the study of a defect (r2SCAN, along one configuration coordinate) predicts that N on O's site in keatite (SiO2) (P43212) has a Huang–Rhys parameter S of the defect center of 16.8 and a width of the acceptor-related luminescence band at room temperature of 0.907 eV.

the study of a defect (r2SCAN, along one configuration coordinate) gives a Zr substitutional on Nb in Nb2MoO8 (#1) a Huang–Rhys parameter S of the defect center of 22.6 and a width of the acceptor-related luminescence band at room temperature of 0.688 eV.